First-principles data

Formula  Space group  Theory  Remark  E_form [eV atom⁻¹]
PbSnSeTe  Amm2  SOGGA11  doubtful: it includes the strain energy of another functional's geometry  -0.41